crystal; case; method; remark; result
reaction in which H2SO5 oxidizes the Si-Si bond of the silicon model cluster Si(SiH3)F2-SiH3 in water; 3 additional explicit water molecules, 1 M preassociated etchant, stepwise oxidation; ωB97M-V/C-PCM//B3LYP-D4; this method missed its lab check; "free energy ΔG of the reaction intermediate referenced to infinitely separated reactants (adduct, 25 °C) 80.5 kJ/mol; ΔG(25 °C) for separated reactants → TS2 (Si–Si and O–O cleavage with Si–O formation and H transfer) 95.3 kJ/mol; ΔG(separated reactants → product complex) at 25 °C -530.4 kJ/mol"
Si–C bond cleavage in Si(OH)F2-CH2SiH3 (SiC or SiCO cluster model) via acid hydrolysis with H3O⁺ in water; associative pathway, 3 additional explicit waters, etchant concentration 1 mol/L; ωB97M-V/C-PCM//B3LYP-D4; "this method missed its lab check; a structure keeps a stray imaginary mode; probably too high, as the hydronium must stay beside the bond"; free energy ΔG of the reaction intermediate referenced to infinitely separated reactants (adduct, 25 °C) 68.4 kJ/mol
the aqueous cleavage of the Si-Si bond of SiH(SiH3)(OH)-SiH3 (a cluster model of silicon) by acid hydrolysis with H3O⁺; 3 further explicit waters, etchant at 1 mol/L, associative path; LC-ωPBE-D3(BJ)/SMD//B3LYP-D4; "this method missed its lab check; a structure keeps a stray imaginary mode; probably too high, as the hydronium must stay beside the bond"; free energy ΔG of the reaction intermediate referenced to infinitely separated reactants (adduct, 25 °C) 44.1 kJ/mol
SiH2(GeH3)–GeH3 + H2O (aqueous Si–Ge cleavage assisted by H3PO4, SiGe cluster model); adduct-free direct pathway, 1 M etchant, 3 added explicit waters; LC-ωPBE-D3(BJ)/SMD//B3LYP-D4; "this method missed its lab check; a structure keeps a stray imaginary mode"; intermediate free energy referenced to the free reactants (bond broken, entering group bonded to the centre, 25 °C) 139.6 kJ/mol
the aqueous cleavage of the Si-O bond of SiH2(SiH3)-OH (a cluster model of silicon) by H3PO4; 3 further explicit waters, etchant at 1 mol/L, associative path; r2SCAN-D4/SMD//B3LYP-D4; "this method missed its lab check; a structure keeps a stray imaginary mode"; free energy ΔG of the reaction intermediate referenced to infinitely separated reactants (adduct, 25 °C) 31.5 kJ/mol
acid hydrolysis of the Si–Br bond in Si(SiH3)3–Br (a cluster model of halogen-etched silicon) by H3O⁺ in aqueous solution; associative pathway, 3 additional explicit waters, etchant concentration 1 mol/L; r2SCAN-D4/SMD//B3LYP-D4; "this method missed its lab check; probably too high, as the hydronium must stay beside the bond"; "free energy ΔG of the reaction intermediate referenced to infinitely separated reactants (adduct, 25 °C) 63.1 kJ/mol; ΔG(separated reactants → product complex) at 25 °C 53.7 kJ/mol"
the aqueous cleavage of the In-O bond of In(OH)2(H2O)-OIn(OH)2(H2O) (a cluster model of In2O3) by HBr; 3 further explicit waters, etchant at 1 mol/L, its parts already together, a path on which the metal first binds the new group; ωB97M-V/SMD//B3LYP-D4; "this method missed its lab check; a structure keeps a stray imaginary mode; includes the metal's uptake of water; the metal may hold too few waters; forms with a further bridge, which can be much lower, were left out"; Gibbs energy with respect to the infinitely separated reactants of the intermediate with the bond intact and a new group other than water coordinated to the metal at 25 °C -122.1 kJ/mol
aqueous cleavage of the Si-Si bond of SiH-Si at a corner of a ten-atom cage cut from silicon and capped with H, as on a (111) face (a cluster model of silicon) by HF; associative pathway, 3 additional explicit waters, etchant concentration 1 mol/L; PBE0-D3(BJ)/SMD//B3LYP-D4; "this method missed its lab check; a structure keeps a stray imaginary mode"; free energy ΔG of the reaction intermediate referenced to infinitely separated reactants (adduct, 25 °C) 84.0 kJ/mol